formula	symmetry	case	method	mean radial displacement of the defect's first coordination shell (positive outward) [angstrom]	displacement d_max of the most displaced host atom [angstrom]
ZnMgSe2	P3m1, trigonal	neutral Zn-on-Mg antisite (site 2 of 3), periodic cell with 36 atoms	DFT (PBEsol)	-0.093	0.106
SiGe	C2/m	neutral Si-on-Ge antisite, under -1% of biaxial strain in the (11-20) plane ({110} on the underlying cubic axes), 36-atom cell	DFT (PBEsol)	-0.038	0.040
GeSi2N4	Pm, monoclinic	neutral Ge-site vacancy (site 1 of 2), periodic cell with 42 atoms	DFT (PBEsol)	0.014	0.134
InCdScO4	Imma, orthorhombic	neutral In-on-Sc antisite, periodic cell with 28 atoms	DFT (PBE)	0.058	0.064
WMoCuAl5	P4/mmm	neutral Mo-on-Cu antisite, 32-atom cell	DFT (PBE)	0.022	0.061
spinel Al2CdO4	-	neutral Al-on-Cd antisite, periodic cell with 28 atoms	DFT (PBE)	-0.270	0.276
InAlAsSb	R3m	neutral In-on-As antisite, 28-atom cell	r2SCAN meta-GGA	0.214	0.344
Pt3Te5Se	R3, rhombohedral	neutral Pt-on-Te antisite (site 1 of 3), periodic cell with 36 atoms	DFT (PBE)	-0.091	0.334